DFT results

AM05 gives In3BNSb3 [R3m] a density of states within about 0.2 eV of the Fermi level of 0.283 states/eV per atom.

DFT (PBEsol) gives BaPd2P2 [P4/mmm] (on the lattice of CaPd2P2) a resistivity from phonons at 300 K (in the basal plane) of 35.05 μΩ cm, a resistivity from phonons at 300 K (along c) of 30.43 μΩ cm, an electron-phonon coupling constant λ of 1.075 and an electrons' mean free path at 300 K of 10.51 nm.

hybrid DFT (HSE06) predicts that orthorhombic Ba<sub>2</sub>ZnO<sub>3</sub> [Immm, no. 71] has a formation energy of -2.1 eV per atom.

rev-vdW-DF2 gives orthorhombic Sr<sub>2</sub>PtGe [Amm2, no. 38] a density of states within about 0.2 eV of the Fermi level of 0.643 states/eV per atom and a mean Fermi velocity of 3.680 10⁵ m/s.

DFT (PBEsol) gives cubic Na<sub>3</sub>YO<sub>3</sub> [Pm-3m, no. 221] a hole mass (harmonic mean over directions) of 0.699 m_e, a shear modulus (Hill average) of 57.74 GPa, a Young's modulus (Hill average) of 142.7 GPa, an elastic constant C11 of 188.1 GPa and an elastic constant C12 of 41.05 GPa.

DFT (r2SCAN) gives hexagonal Nb<sub>5</sub>Zn [P-62m, no. 189] a lowest optical phonon at the zone centre (negative if imaginary) of -91.06 cm⁻¹.

MACE-MPA-0 (machine-learned potential) predicts that Li4Se3S [P3m1] has a shear modulus (Hill average) of 8.32 GPa, a Young's modulus (Hill average) of 22.57 GPa, an elastic constant C11 of 42.52 GPa, an elastic constant C12 of 30.18 GPa, an elastic constant C13 of 5.61 GPa and an elastic constant C33 of 68.69 GPa.

mBEEF predicts that trigonal Hf<sub>2</sub>PtS<sub>4</sub>Se<sub>2</sub> [P3m1, no. 156] (remark: doubtful: it includes the strain energy of another functional's geometry) has a formation energy of -1.2 eV per atom.

r2SCAN+D4 predicts that hexagonal RbAcS<sub>2</sub> [P6<sub>3</sub>/mmc, no. 194] has an electron effective mass of 0.64 electron masses.

DFT (PBEsol) predicts that tetragonal BaCuTe<sub>2</sub> [I-4m2, no. 119] has a density of states within about 0.2 eV of the Fermi level of 0.550 states/eV per atom, a mean Fermi velocity of 3.907 10⁵ m/s, a shear modulus (Hill average) of 21.96 GPa, a Young's modulus (Hill average) of 57.28 GPa, an elastic constant C11 of 85.05 GPa and an elastic constant C12 of 29.96 GPa.

r2SCAN+D3(BJ)-ATM predicts that Li2YScSe4 [P2/m] has a volume of 21 Å³ per atom.

PET-OMat-S (machine-learned potential) gives Ti2MoGa [P4/mmm] a formation energy of -0.4 eV per atom.

MACE-MPA-0 (machine-learned potential) gives rhombohedral CdAl<sub>4</sub>P<sub>4</sub>Se [R3m, no. 160] a lowest optical phonon at the zone centre (negative if imaginary) of 43.56 cm⁻¹.

DFT (r2SCAN) predicts that monoclinic CaPdF<sub>5</sub> [C2/c, no. 15] (remark: without LO-TO splitting) has a highest zone-center phonon of 594 cm⁻¹.

DFT (PBEsol) predicts that tetragonal Rh<sub>4</sub>Co [I4/m, no. 87] has a bulk modulus of 271 GPa.

DFT (r2SCAN) gives orthorhombic In<sub>2</sub>Ga<sub>4</sub>PAs<sub>5</sub> [Pmm2, no. 25] a theoretical band gap of 0.7 eV.